At the r2SCAN+U+rVV10 level, HgMnBr3 in C2/m shows a mean combined spin moment of each Mn atom and the polarization it induces of 5 μ_B.